DFT results

Q: What does PET-MAD-S 1.6+D3(BJ) (machine-learned potential) give for Te substituting for S in stannite Cu2HgGeS4 (I-42m) (1 in 16)?
A: The substitution energy E_sub is 1.0 eV.